First-principles data

compound; case; method; remark; vacuum level shift on adsorption [eV]
RuCp2 adsorbed on bare Si0.5Ge0.5(100), with buckled dimers (p(2×2)); coverage 0.82 per nm², intact; r2SCAN+rVV10; "partly dissociated, with a bond stretched by over 18%; one random arrangement of the alloy"; -1.38